First-principles data

Calculations on a (11-20) film of SrAu2AgAl2 (about 9 Å thick, with Cd for the outermost Ag) with GGA-PBEsol (remark: doubtful) yield a work function of 3.93 eV.